Computed values

SrNiCr$_2$O$_8$ (R-3) by r2SCAN+U -> other spins edge below the valence band top 0.39 eV, other spins edge above the conduction band bottom 0.02 eV
dicesium hexachloroplutonate (Cs$_2$PuCl$_6$) (P-3m1) by r2SCAN+U -> other spins edge below the valence band top 0.42 eV, other spins edge above the conduction band bottom 1.07 eV
NaCeIn$_2$I$_6$ (R3) by r2SCAN+U -> other spins edge below the valence band top 0.00 eV, other spins edge above the conduction band bottom 0.89 eV
SrCrF$_6$ (R-3) by r2SCAN+U -> other spins edge below the valence band top 1.60 eV, other spins edge above the conduction band bottom 1.53 eV
Co$_2$Ti$_3$W(PO$_4$)$_6$ (R3) by r2SCAN+U -> other spins edge below the valence band top 2.47 eV, other spins edge above the conduction band bottom 0.09 eV
Ta(PO$_4$)$_2$ (Pnma) by r²SCAN -> other spins edge below the valence band top 0.35 eV, other spins edge above the conduction band bottom 3.49 eV
TlGdP$_2$S$_6$ (P2$_1$) by r2SCAN+rVV10 -> other spins edge below the valence band top 0.02 eV, other spins edge above the conduction band bottom 0.10 eV
Li$_4$MnPtO$_6$ (C2) by r2SCAN+U -> other spins edge below the valence band top 0.03 eV, other spins edge above the conduction band bottom 0.77 eV
Rb2KVCl6 (C2/m) by r2SCAN+U+rVV10 -> other spins edge below the valence band top 0.92 eV, other spins edge above the conduction band bottom 1.18 eV
SrCeO$_2$Br (Cmc2$_1$) by r2SCAN+U -> other spins edge below the valence band top 2.82 eV, other spins edge above the conduction band bottom 0.09 eV
C$_{10}$H$_{14}$B$_2$Cl$_4$CuN$_2$O$_4$ (P-1) by r2SCAN+rVV10 -> other spins edge below the valence band top 0.01 eV, other spins edge above the conduction band bottom 0.82 eV
AgMoF$_6$ (P-1) by r2SCAN+U -> other spins edge below the valence band top 0.49 eV, other spins edge above the conduction band bottom 0.59 eV